Simulation summary

When an O atom (bonded to 3 In and 1 Zn at 1.94 to 2.22 Å) in amorphous In-Ga-Zn oxide (In:Ga:Zn = 10:1:1) (defect-free, quenched sample 2) is calculated with HSE06 on r2SCAN geometries (remark: such values missed their lab check; a learned potential made the glass), the electric quadrupole coupling constant C_Q of the O-17 nucleus is -2.18 MHz.
We ran LAK on r2SCAN geometries on an O atom (bonded to 1 In and 3 Zn at 1.96 to 2.18 Å) in a-InGaZnO (In:Ga:Zn = 2:1:3) (pristine, quenched model 2) (remark: such values missed their lab check; a learned potential made the glass) and found that its electric quadrupole coupling constant C_Q of the O-17 nucleus is -2.94 MHz.
When an O atom (bonded to 1 In, 1 Ga and 1 Zn at 1.81 to 2.10 Å) in glassy InGaZnO$_{4}$ (pristine, quenched model 7) is calculated with r2SCAN with semicore states (remark: such values missed their lab check; a learned potential made the glass; the sign means little, as η is near 1), the electric quadrupole coupling constant C_Q of the O-17 nucleus is -3.23 MHz.
We ran LAK on r2SCAN geometries on an O atom (neighbours Ga at 1.81 Å (which has 4 O), Ga at 1.85 Å (4 O), Zn at 2.13 Å (4 O), In at 2.35 Å (6 O); 3.1 Å from the defect) at an O vacancy (charge +2; the missing O was bonded to 1 In, 1 Ga and 2 Zn; nearest metals Zn at 2.3 Å, Zn at 2.3 Å, Ga at 2.9 Å, Ga at 3.2 Å and In at 3.7 Å) in amorphous In-Ga-Zn oxide (In:Ga:Zn = 4:2:3) (remark: such values missed their lab check; a learned potential made the glass; includes a lasting rearrangement of the glass) and found that its electric quadrupole coupling constant C_Q of the O-17 nucleus is -3.12 MHz and its quadrupole asymmetry parameter η is 0.20.
We ran r²SCAN on an O atom (bonded to 1 In and 2 Ga; 1.97 Å from the defect) at interstitial H (charge -1; as a hydroxyl; nearest metals Zn at 2.5 Å, Zn at 2.6 Å, Ga at 2.7 Å, In at 2.8 Å and Ga at 3.0 Å) in a-InGaZnO (In:Ga:Zn = 2:1:1) (remark: such values missed their lab check; a learned potential made the glass; the structure isn't a minimum in HSE06; metals trap two of the electrons, and in HSE06 such forms are almost never as stable as charge +1; includes a lasting rearrangement of the glass) and found that its electric quadrupole coupling constant C_Q of the O-17 nucleus is 4.44 MHz and its quadrupole asymmetry parameter η is 0.67.
We ran HSE06 on r2SCAN geometries on an O atom (bonded to 4 Zn at 1.91 to 2.08 Å) in a-InGaZnO (In:Ga:Zn = 1:3:6) (pristine, quenched model 1) (remark: such values missed their lab check; a learned potential made the glass) and found that its electric quadrupole coupling constant C_Q of the O-17 nucleus is 3.26 MHz.
When an O atom (bonded to 3 In and 1 Ga; 3.22 Å from the defect) at an O vacancy (charge +2; the missing O was bonded to 3 In and 1 Ga; nearest metals Ga at 2.1 Å, In at 2.2 Å, In at 2.6 Å, In at 2.6 Å and Ga at 3.3 Å) in amorphous In-Ga oxide (In:Ga = 2:1) is calculated with r²SCAN (remark: such values missed their lab check; a learned potential made the glass), the electric quadrupole coupling constant C_Q of the O-17 nucleus is 3.27 MHz and the quadrupole asymmetry parameter η is 0.88.
When an O atom (bonded to 3 Ga; 3.20 Å from the defect) at interstitial H (charge -1; as a hydroxyl; nearest metals Ga at 2.4 Å, Ga at 2.4 Å, Ga at 2.8 Å, Ga at 3.0 Å and Ga at 3.3 Å) in glassy Ga$_{2}$O$_{3}$ is calculated with HSE06 on r2SCAN geometries (remark: such values missed their lab check; a learned potential made the glass; metals trap two of the electrons, and in HSE06 such forms are almost never as stable as charge +1; includes a lasting rearrangement of the glass), the electric quadrupole coupling constant C_Q of the O-17 nucleus is 5.64 MHz.
We ran HSE06 on r2SCAN geometries on an O atom (bonded to 2 In and 1 Ga at 1.84 to 2.10 Å) in a-InGaZnO (In:Ga:Zn = 3:1:2) (pristine, quenched model 4) (remark: such values missed their lab check; a learned potential made the glass) and found that its electric quadrupole coupling constant C_Q of the O-17 nucleus is 5.11 MHz.
We ran r2SCAN with semicore states on an O atom (bonded to 3 In and 1 Ga at 1.88 to 2.36 Å) in a-InGaO (In:Ga = 1:1) (pristine, quenched model 3) (remark: such values missed their lab check; a learned potential made the glass) and found that its electric quadrupole coupling constant C_Q of the O-17 nucleus is -2.17 MHz.
We ran LAK on r2SCAN geometries on an O atom (bonded to 1 In and 2 Zn; 3.35 Å from the defect) at an O vacancy (charge 0; the missing O was bonded to 1 In and 3 Zn; nearest metals Zn at 1.7 Å, In at 1.9 Å, Zn at 1.9 Å, Zn at 2.2 Å and Zn at 3.0 Å) in amorphous In-Zn oxide (In:Zn = 1:3) (remark: such values missed their lab check; a learned potential made the glass; it may ionize in a larger cell) and found that its electric quadrupole coupling constant C_Q of the O-17 nucleus is 4.74 MHz.
We ran HSE06 on r2SCAN geometries on an O atom (bonded to 2 In and 1 Zn; 3.03 Å from the defect) at an O vacancy (charge 0; the missing O was bonded to 2 In and 1 Ga; nearest metals In at 2.0 Å, In at 2.4 Å, Ga at 2.6 Å, Zn at 3.1 Å and In at 3.8 Å) in amorphous In-Ga-Zn oxide (In:Ga:Zn = 1:1:2) (remark: such values missed their lab check; a learned potential made the glass) and found that its electric quadrupole coupling constant C_Q of the O-17 nucleus is 6.38 MHz.
When an O atom (bonded to 1 In and 3 Zn; 3.83 Å from the defect) at interstitial H (charge -1; as H on metal; nearest metals In at 1.8 Å, Zn at 1.8 Å, In at 3.0 Å, Zn at 3.1 Å and Zn at 3.2 Å) in a-InGaZnO (In:Ga:Zn = 2:1:2) is calculated with HSE06 on r2SCAN geometries (remark: such values missed their lab check; a learned potential made the glass; usually not the lowest form at this charge; the sign means little, as η is near 1), the electric quadrupole coupling constant C_Q of the O-17 nucleus is -3.50 MHz.
We ran r²SCAN on an O atom (bonded to 2 In and 1 Ga at 1.87 to 2.12 Å) in amorphous In-Ga-Zn oxide (In:Ga:Zn = 4:1:1) (defect-free, quenched sample 3) (remark: such values missed their lab check; a learned potential made the glass) and found that its electric quadrupole coupling constant C_Q of the O-17 nucleus is 5.40 MHz and its quadrupole asymmetry parameter η is 0.44.
When an O atom (bonded to 2 In and 2 Ga; 3.64 Å from the defect) at an O vacancy (charge 0; the missing O was bonded to 3 Ga; nearest metals Ga at 1.5 Å, Ga at 1.6 Å, Ga at 2.3 Å, In at 3.1 Å and Ga at 3.4 Å) in a-InGaO (In:Ga = 1:5) is calculated with r²SCAN (remark: such values missed their lab check; a learned potential made the glass; the sign means little, as η is near 1), the electric quadrupole coupling constant C_Q of the O-17 nucleus is -1.93 MHz and the quadrupole asymmetry parameter η is 0.93.
We ran r²SCAN on an O atom (bonded to 2 In and 1 Ga; 3.97 Å from the defect) at interstitial H (charge +1; as a hydroxyl; nearest metals Ga at 2.4 Å, In at 2.5 Å, Zn at 2.8 Å, Ga at 2.9 Å and In at 3.4 Å) in a-InGaZnO (In:Ga:Zn = 2:2:1) (remark: such values missed their lab check; a learned potential made the glass) and found that its electric quadrupole coupling constant C_Q of the O-17 nucleus is 5.96 MHz and its quadrupole asymmetry parameter η is 0.37.
When an O atom (neighbours Ga at 1.89 Å (which has 5 O), In at 2.03 Å (4 O), In at 2.17 Å (5 O); 2.61 Å from the defect) at an O vacancy (charge +2; the missing O was bonded to 4 In; nearest metals In at 2.4 Å, Ga at 2.4 Å, In at 2.6 Å, In at 2.7 Å and In at 2.7 Å) in amorphous In-Ga-Zn oxide (In:Ga:Zn = 3:1:1) is calculated with r²SCAN (remark: such values missed their lab check; a learned potential made the glass; the structure isn't a minimum in HSE06), the electric quadrupole coupling constant C_Q of the O-17 nucleus is 6.39 MHz and the quadrupole asymmetry parameter η is 0.36.
We ran HSE06 on r2SCAN geometries on an O atom (bonded to 3 In and 1 Ga; 3.38 Å from the defect) at an O vacancy holding one H (charge +1; as H on metal; the missing O was bonded to 2 In and 2 Ga; nearest metals In at 2.0 Å, Ga at 2.3 Å, In at 2.3 Å, Ga at 2.4 Å and In at 2.9 Å) in a-InGaZnO (In:Ga:Zn = 3:2:1) (remark: such values missed their lab check; a learned potential made the glass; the sign means little, as η is near 1) and found that its electric quadrupole coupling constant C_Q of the O-17 nucleus is -2.80 MHz.
When an O atom (bonded to 1 In and 3 Zn; 2.65 Å from the defect) at an O vacancy holding one H (charge +1; as H on metal; the missing O was bonded to 2 In and 2 Zn; nearest metals Zn at 2.2 Å, In at 2.2 Å, Zn at 2.6 Å, Zn at 2.6 Å and In at 2.7 Å) in a-InGaZnO (In:Ga:Zn = 5:1:6) is calculated with r²SCAN (remark: such values missed their lab check; a learned potential made the glass), the electric quadrupole coupling constant C_Q of the O-17 nucleus is -2.51 MHz and the quadrupole asymmetry parameter η is 0.40.
When an O atom (bonded to 2 In and 1 Ga; 2.93 Å from the defect) at an O vacancy holding one H (charge -1; as H on metal; the missing O was bonded to 2 In and 2 Ga; nearest metals Ga at 2.0 Å, In at 2.2 Å, In at 2.4 Å, Ga at 2.5 Å and Ga at 3.3 Å) in a-InGaO (In:Ga = 3:1) is calculated with LAK on r2SCAN geometries (remark: such values missed their lab check; a learned potential made the glass; it may ionize in a larger cell; metals trap two of the electrons, and in HSE06 such forms are almost never as stable as charge +1; includes a lasting rearrangement of the glass), the electric quadrupole coupling constant C_Q of the O-17 nucleus is 5.48 MHz.
We ran HSE06 on r2SCAN geometries on an O atom (bonded to 2 In and 1 Zn; 2.90 Å from the defect) at an O vacancy holding one H (charge +1; as H on metal; the missing O was bonded to 4 In; nearest metals In at 2.1 Å, In at 2.2 Å, In at 2.6 Å, In at 3.0 Å and In at 3.5 Å) in a-InZnO (In:Zn = 2:1) (remark: such values missed their lab check; a learned potential made the glass) and found that its electric quadrupole coupling constant C_Q of the O-17 nucleus is 5.43 MHz.
We ran r²SCAN on an O atom (bonded to 1 In and 2 Ga; 3.01 Å from the defect) at an O vacancy (charge +2; the missing O was bonded to 1 In, 1 Ga and 2 Zn; nearest metals In at 2.4 Å, Zn at 2.5 Å, Zn at 2.8 Å, Ga at 3.0 Å and Ga at 3.3 Å) in a-InGaZnO (In:Ga:Zn = 1:3:2) (remark: such values missed their lab check; a learned potential made the glass) and found that its electric quadrupole coupling constant C_Q of the O-17 nucleus is 4.38 MHz and its quadrupole asymmetry parameter η is 0.43.
We ran r2SCAN with semicore states on an O atom (bonded to 3 Ga at 1.88 to 2.02 Å) in a-InGaZnO (In:Ga:Zn = 2:3:1) (pristine, quenched model 2) (remark: such values missed their lab check; a learned potential made the glass) and found that its electric quadrupole coupling constant C_Q of the O-17 nucleus is 5.17 MHz.
We ran HSE06 on r2SCAN geometries on an O atom (bonded to 3 In and 1 Zn at 2.06 to 2.27 Å) in a-InGaZnO (In:Ga:Zn = 5:1:3) (pristine, quenched model 3) (remark: such values missed their lab check; a learned potential made the glass) and found that its electric quadrupole coupling constant C_Q of the O-17 nucleus is 2.76 MHz.